Simulation summary

Within HSE06 on r²SCAN geometries, an O atom (neighbours Ga at 1.91 Å (which has 3 O), Zn at 1.95 Å (3 O), Zn at 2.06 Å (4 O), Zn at 2.14 Å (4 O); 2.7 Å from the defect) at an O vacancy (charge +1; the missing O was bonded to 2 Ga and 3 Zn; nearest metals Ga at 1.6 Å, Zn at 2.3 Å, Zn at 2.4 Å, Ga at 2.4 Å and Zn at 2.4 Å) in a-InGaZnO4 (low density, 5.53 g/cc) (remark: not checked against measurements; a learned potential made the glass; this form is never the stable one in HSE06) is found to have an oxygen-17 isotropic hyperfine coupling (HFC) of -92.0 MHz, a smallest-magnitude principal value of the ¹⁷O hyperfine tensor of -78.0 MHz, an intermediate-magnitude principal value of the ¹⁷O hyperfine tensor of -78.0 MHz and an oxygen-17 principal hyperfine parameter A of largest magnitude of -119 MHz.